crystal  symmetry  system  functional  result
cobalt monosilicide  P2₁3  cell parameters taken from VSi  r²SCAN  mean distance to the closest neighbouring atom 2.290 Å; average distance from the Co site to its 13 nearest neighbors 2.703 Å
C₂H₆N₄Se₂  P2₁/c  biaxially strained by +1.5% in the (001) plane, cell otherwise fixed  r²SCAN+D3(BJ)  mean distance to the closest neighbouring atom 1.184 Å; shortest C–neighbor distance in the first coordination shell 1.314 Å; d_max from C to its first coordination shell 1.485 Å